DFT results

* AgBC4N4 (P-43m): DFT-HSE06 absorption edge at α = 10 μm⁻¹ 6.118 eV, optical reflectivity at a wavelength of 589 nm 4.639 %, refractive index at a wavelength of 589 nm 1.549, extinction coefficient at 589 nm 0.000, refractive index at a wavelength of 193 nm 1.883, extinction coefficient at 193 nm 0.464
* ordered Cd<sub>0.2</sub>Hg<sub>0.4</sub>Zn<sub>0.4</sub>Te (R3m): M06-HF calculated electronic band gap 5.7 eV
* carbon dioxide-I: DFT (LDA) calculated electronic band gap 6.6 eV
* Y<sub>3</sub>Cu<sub>4</sub>Ge<sub>4</sub> (Immm): DFT-PBEsol (remark: doubtful: the average over energy may be far from the value at the Fermi level itself, and can even change the other way) DOS near E<sub>F</sub> (about ±0.4 eV) 0.241 states/eV per atom
* Xe (P63/mmc), at 2 GPa: PBEsol+D3(BJ) electron effective mass 0.30 m0
* ordered Sn<sub>0.5</sub>Ge<sub>0.5</sub>Se<sub>2</sub>, two-dimensional (2D) nanosheet: vdW-DF-cx E<sub>vac</sub> − E<sub>CBM</sub> 5.6 eV
* Au<sub>4</sub>Mg<sub>3</sub> (Immm): DFT-PBEsol cell volume per atom 17 Å3/atom
* CuGa3As2Se2 (P-4m2): r²SCAN0 calculated minimum direct band gap 1.947 eV
* YIn<sub>3</sub>Ge<sub>4</sub>O<sub>14</sub> (R-3m): DFT-HSE06 calculated electronic band gap 3.6 eV
* C<sub>7</sub>H<sub>5</sub>BrS<sub>2</sub> (P2<sub>1</sub>): rVV10 ΔH<sub>f</sub> 0.0 eV atom⁻¹
* PbZn<sub>3</sub>SSe<sub>3</sub> (Pmm2), uniaxial [010] strain of +1%: DFT-r2SCAN E(ε) − E(0) 0.192 meV atom⁻¹, uniaxial stress (tension positive) 0.234 GPa
* CeLi<sub>2</sub>In (Fm-3m): DFT-PBEsol DOS near E<sub>F</sub> (about ±0.4 eV) 2.189 states/eV per atom, spin polarization ratio near the Fermi energy 69.00 %, highest spin moment of any atom 0.845 Bohr magnetons
* GaBNP (C2/m): r²SCAN+rVV10 ΔH<sub>f</sub> -0.4 eV atom⁻¹
* Mg<sub>2</sub>ZrMnN<sub>4</sub> (P2/m): DFT-HSE06 highest spin moment of any atom 3.221 Bohr magnetons
* ScCuGa<sub>2</sub> (Cmcm): r²SCAN+SOC cell volume per atom 16 Å3/atom
* FeRu<sub>3</sub>Al<sub>12</sub> (Amm2), under biaxial strain of -2.25% in the (001) plane: DFT-HSE06 (remark: doubtful: the k-points may have missed a band edge, or a crossing of bands) calculated electronic band gap 0.3 eV